At the SevenNet-0 (machine-learned potential) level, trigonal Cd2SrAs2 (space group P-3m1) (remark: without LO-TO splitting) shows a highest phonon wavenumber at q = 0 (without LO–TO splitting) of 150 cm⁻¹.

At the DFT-PBE level, a sheet of NbS2 (remark: doubtful: it includes the strain energy of another functional's geometry) shows a formation enthalpy of -1.06 eV/atom.

At the vdW-DF2 level, rhombohedral SnTiZn2O6 (space group R3) (+0.5% uniaxial strain along [0001]) shows an electron effective mass of 1.28 m_e.

At the DFT-PBE level, monoclinic Al3GaSc2N6 (space group Cm) (+1% biaxial strain in the (100) plane) shows an a of 9.488 Å, a cell parameter along the b axis of 4.372 Å, a cell length c of 6.074 Å, a volumetric mass density of 4.503 g/cm³, an average distance from each atom to its closest neighbor of 2.074 Å and a minimum distance from Al to its nearest neighbors of 2.007 Å.

At the DFT-PBEsol level, rhombohedral ordered In0.5GaAl0.5O3 (space group R3) (-2.4% biaxial strain in the (0001) plane) (remark: without LO-TO splitting) shows a highest phonon wavenumber at q = 0 (without LO–TO splitting) of 694 cm⁻¹.

According to DFT-PBEsol, orthorhombic Ru3MoZr2Si3 (space group Amm2) (+2% uniaxial strain along [100]) has a computed Eg of 0.00 eV.

At the PET-OMAD-S (machine-learned potential) level, rock-salt BaSe (space group Fm-3m) (+1.5% biaxial strain in the (001) plane, other dimensions held) shows a strain-induced change in total energy of 4.738 meV atom⁻¹ and a half-trace of the in-plane stress tensor (compression negative) of 1.359 GPa.

According to DFT-PBEsol, a two-dimensional structure of PtHfS2Se2 (+0.8% biaxial strain in its plane) has a hole effective mass mh* harmonically averaged over directions of 0.317 m_e, a strain-induced change in total energy of 1.067 meV atom⁻¹ and an average in-plane stress σ2D (+ tensile, − compressive) of 0.695 N/m.